Computed values

[r2SCAN-D4/SMD//B3LYP-D4 with 12 explicit outer waters] ligand substitution in aqueous medium ([Zr(C5H7O2)(OH)3(H2O)] + C5H8O2 ⇄ [Zr(C5H7O2)2(OH)2] + 2 H2O), ligand, in any protonation state: acetylacetonate (remark: not checked against measurements, and ωB97M-V/SMD's mean absolute error on binding constants is 2.5 log units): log10(Keq) at T = 25 °C = 5.6
[ωB97M-V/SMD//B3LYP-D4 with no outer waters] the aqueous equilibrium [Si(C3H2O4)(OH)4]²⁻ + C3H4O4 ⇌ [Si(C3H2O4)2(OH)2]²⁻ + 2 H2O, ligand, in any protonation state: malonate (remark: not checked against measurements, and ωB97M-V/SMD's mean absolute error on binding constants is 9.3 log units): log10(Keq) at T = 25 °C = 6.6, standard reaction free energy ΔG° at 25 °C = -37.8 kJ mol⁻¹